Crystal & Space group & Case & Theory & Remark & Result & observed \\
\hline
GeSe & - & sheet, uniaxial ε = +3% along the shortest lattice translation & LDA & doubtful: the k-points may have missed a band edge, or a crossing of bands & electron affinity 3.7 eV & - \\
orthorhombic Pb$_{4}$SSe$_{3}$ & No. 25 & - & vdW-DF2 & doubtful & hole mass (harmonic mean over directions) 0.239 m_e & - \\
orthorhombic WMoTe$_{4}$ & No. 31 & - & PBE+D3(BJ) & - & density of states within about 0.4 eV of the Fermi level 0.327 states/eV per atom & - \\
MgSO & R3m & -0.8% biaxial strain in the (0001) plane & CHGNet 0.3.0 (machine-learned potential) & - & volume 14 Å³/atom & - \\
trigonal HfTiMoN$_{3}$ & No. 156 & - & PBEsol & - & volume 10 Å³/atom & - \\
Au & Fm-3m & at 8 GPa & PBEsol & - & lattice constant a 4.025 Å; density 20.06 g/cm³; mean distance to the nearest neighbour 2.846 Å; shortest distance from Au to its first shell of neighbours 2.846 Å; longest distance from Au to its first shell of neighbours 2.846 Å; change in volume -4.001 % & Au (fc cubic, Fm-3m) at ambient pressure: density = 19.3 g/cm³ (293 K); Au (fcc, Fm-3m) at ambient pressure: a = 4.08 Å \\
monoclinic KCrAs$_{2}$S$_{7}$ & No. 5 & - & PBEsol & - & lattice constant a 8.862 Å; lattice constant b 9.796 Å; lattice constant c 6.336 Å; density 2.838 g/cm³; mean distance to the nearest neighbour 2.303 Å; β of the conventional cell 98.14 ° & - \\
orthorhombic Fe$_{2}$PtPd & No. 47 & - & RPBE & - & magnetic moment 1.6 μB/atom & - \\
monoclinic MoV$_{3}$O$_{8}$ & No. 12 & (001) in-plane biaxial strain of +1.5% & LDA & - & magnetic moment 0.3 μB/atom & - \\
monoclinic ZrTi$_{3}$Si$_{2}$Ge$_{2}$ & No. 6 & (010) in-plane biaxial strain of +0.8% & LDA & - & density of states within about 0.2 eV of the Fermi level 0.433 states/eV per atom & - \\
GaAl4P5 & Imm2 & on the lattice of GaAl4As5 & PBEsol & - & computed smallest direct gap 1.691 eV & - \\
BaLa2Cu2O6 & I4/mmm & - & SevenNet-0 (machine-learned potential) & - & elastic constant C11 185.9 GPa; elastic constant C12 72.72 GPa; elastic constant C13 78.18 GPa; elastic constant C33 202.1 GPa; elastic constant C44 -46.92 GPa & - \\
SnZrWS6 & P3m1 & on the lattice of SnZrWSe6 & rev-vdW-DF2 & - & density of states within about 0.2 eV of the Fermi level 0.246 states/eV per atom & - \\
orthorhombic TiPtSi$_{2}$ & No. 31 & (100) in-plane biaxial strain of -1% & PET-MAD-S 1.6 (machine-learned potential) & - & volume 14 Å³/atom & - \\
Ge3Si5 & Cm & - & PBE0@PBE & - & computed smallest direct gap 2.027 eV & - \\
trigonal Mn$_{3}$S$_{2}$Te & No. 156 & - & SevenNet-0 (machine-learned potential) & not the ground state & lowest optical phonon at the zone centre (negative if imaginary) 46.48 cm⁻¹ & - \\
Cs2CuInBr6 & Fm-3m & - & PBE & - & volume 33 Å³/atom & - \\
alumotantite (AlTaO$_{4}$) & - & (010) in-plane biaxial strain of +0.8% & PBEsol & - & longest distance from Al to its first shell of neighbours 1.919 Å; strain normal to the (010) plane -0.633 % & - \\
LiAg7 & Fm-3m & on the lattice of LiPt7 & PET-OMAD-S (machine-learned potential) & - & bulk modulus 175 GPa & - \\
Ga2AlAs3 & Cm & -1.5% uniaxial strain along [100] & PBE & - & volume 24 Å³/atom & - \\
VGeSi & Fdd2 & - & MACE-MPA-0 (machine-learned potential) & - & shear modulus (Hill average) 114.2 GPa; Young's modulus (Hill average) 279.9 GPa; Poisson's ratio (Hill average) 0.226; longitudinal speed of sound in a polycrystal 7.208 km/s; transverse speed of sound in a polycrystal 4.289 km/s; elastic Debye temperature 593.3 K & - \\
Ti2WNbO8 & #71 & +3% uniaxial strain parallel to [100] & PBEsol & - & density of states within about 0.4 eV of the Fermi level 0.576 states/eV per atom; energy relative to the unstrained cell 7.869 meV/atom; uniaxial stress, positive in tension 7.878 GPa & - \\
Al2NP & P-6m2 & - & PBE+D3(BJ) & - & lowest optical phonon at the zone centre (negative if imaginary) -308.3 cm⁻¹ & - \\
rhombohedral Ba$_{2}$LaTaO$_{6}$ & No. 148 & (0001) in-plane biaxial strain of -2% & PBEsol & doubtful & longest distance from Ba to its first shell of neighbours 3.100 Å & - \\